crystal & space group & system & functional & enthalpy of formation [eV/atom] & experimental value \\
\hline
TiO2 & Fd-3m & - & DFT-r2SCAN & -3.19 & TiO2 (tetragonal (γ)): formation enthalpy = -944 kJ/mol (298 K) \\
As1 In1 Se1 & C2/m & - & r2SCAN+rVV10 & -0.35 & - \\
Ag7 Au2 & P-31m & - & DFT-r2SCAN & -0.04 & - \\
Sc4RuCu3 & P4/mmm & - & DFT-r2SCAN & -0.38 & - \\
Al1 C2 Hf4 & Cmcm & - & DFT-PBEsol & -0.68 & - \\
La7GaNb24O72 & P1 & - & DFT-PBEsol & -2.87 & - \\
Bi2 K1 & Fd-3m & - & r2SCAN+rVV10 & -0.36 & - \\
Co1 La2 & C2/m & - & DFT-r2SCAN & 0.00 & - \\
CaGe(PO4)2 & C2/c & - & r2SCAN+rVV10 & -2.58 & - \\
O24 Pr1 Sb7 Zr6 & P1 & - & DFT-r2SCAN & -2.56 & - \\
N1 Zr3 & Immm & spin polarisation off & DFT-r2SCAN & -1.00 & - \\
Ag1 F1 Sr1 Te1 & P4/nmm & - & r2SCAN+rVV10 & -2.17 & - \\
Bi2 Si2 Zr5 & Cmce & - & DFT-r2SCAN & -0.75 & - \\
Bi5 Na1 O8 & P-1 & - & DFT-r2SCAN & -1.33 & - \\
Sb5 Sc8 Sn1 & I-4 & - & r2SCAN+rVV10 & -0.99 & - \\
Cr1 Ni2 S4 & Imma & - & DFT-r2SCAN & -0.67 & - \\